Computed values

At the r²SCAN on HSE06 geometries level, Cu_Zr in baddeleyite (ZrO2) (charge 0, spin 1/2, about C1 symmetry, nucleus: Cu with 4 O at 1.81 to 1.89 Å, part of the defect, 3.07 Å from the atom with the most spin) (remark: not checked against measurements) shows a ⁶³Cu NQCC (eQV_zz/h) of 80.8 MHz.
At the r²SCAN on HSE06 geometries level, Cu_Si in quartz (SiO2) (P3221, No. 154) (charge +1, spin 2, about C2 symmetry, nucleus: Cu with 4 O at 1.74 to 1.99 Å, part of the defect and with the most spin) (remark: not checked against measurements; a lower, rearranged state exists) shows a ⁶³Cu NQCC (eQV_zz/h) of -35.8 MHz.
At the PBEsol on HSE06 geometries level, Cu on Zn's site next to a vacancy of O in wurtzite ZnO (P63mc) (charge +2, spin 1/2, about Cs symmetry, nucleus: Cu with 3 O at 1.85 to 1.89 Å, part of the defect and with the most spin) (remark: not checked against measurements) shows a ⁶³Cu NQCC (eQV_zz/h) of 5.94 MHz.
At the HSE level, Cu_Ti in rutile TiO2 (P42/mnm, No. 136) (charge +2, spin 5/2, about C1 symmetry, nucleus: Cu with 6 O at 1.95 to 1.97 Å, part of the defect and with the most spin) (remark: not checked against measurements; a lower, rearranged state exists) shows a ⁶³Cu NQCC (eQV_zz/h) of 6.55 MHz and a η of 0.05.
According to DD-PBE0 on HSE06 geometries, Cu_Si in Si (charge +1, spin 1, about C3v symmetry, nucleus: Cu with 4 Si at 2.35 to 2.42 Å, part of the defect and with the most spin) (remark: not checked against measurements; the ground state is unsure; rough, as it's sensitive to the k-mesh) has a ⁶³Cu NQCC (eQV_zz/h) of -29.2 MHz.
According to PBEsol on HSE06 geometries, Cu_i in monoclinic HfO2 (charge 0, spin 1/2, about C1 symmetry, nucleus: Cu with 4 O at 1.95 to 2.37 Å and 4 Hf at 2.57 to 2.74 Å, part of the defect and with the most spin) (remark: not checked against measurements; this charge is never the stable one) has a ⁶³Cu NQCC (eQV_zz/h) of -32.7 MHz.
At the r²SCAN on HSE06 geometries level, Cu_C in C (Fd-3m, No. 227) (charge +1, spin 1, about C3v symmetry, nucleus: Cu with 7 C at 1.79 to 2.48 Å, part of the defect and with the most spin) (remark: not checked against measurements) shows a ⁶³Cu NQCC (eQV_zz/h) of -83.9 MHz.